First-principles data

When gaseous IrCl(PF3)⁻ (doublet, anion of: chloro(trifluorophosphine)iridium) is calculated with ωB97X-D3(BJ), the charge on the Ir atom from Hirshfeld population analysis (HPA) is -0.27 e, the charge on the Cl atom from Hirshfeld population analysis (HPA) is -0.43 e, the PF3 Hirshfeld charge is -0.30 e, the spin population (Hirshfeld) of the iridium atom is 1.02, the spin population (Hirshfeld) of the chlorine atom is 0.01 and the Hirshfeld spin population on the trifluorophosphine ligand is -0.03.